DFT results

Formula	System	Method	Remark	log10 of the first-order rate constant for reaction of the adsorbed species, in s⁻¹, at 400 °C
amorphous HfO2 with 6.7 OH per nm²	reaction O-[C4H12NSi]* + MoO2Cl2 → O-MoO2Cl* + [C4H12NSi]Cl at a full inhibitor layer of bis(dimethylamino)dimethylsilane (bound by SiMe2(NMe2)2 + H* → SiC4H12N* + C2H7N; 1.7 per nm²), less one molecule per cell,, 1.19 nm² cell, gas at 10 Pa	transition-state theory on HSE06-D3(BJ)//r²SCAN+rVV10	not checked against measurements; one patch of a glass that a learned potential made; with estimated vibrations	-2.0